First-principles data

Calculations on Tc on Hf's site in monoclinic HfO2 [P21/c] (in its lowest form at each charge) with HSE (remark: the supercell may bias an open shell's anisotropy; not checked against measurements) yield a slope of the formation energy with tensile biaxial strain in the (001) plane (charge 0) of 84 meV/% and a slope of the formation energy with tensile strain under uniaxial stress along [100] (charge 0) of 3 meV/%.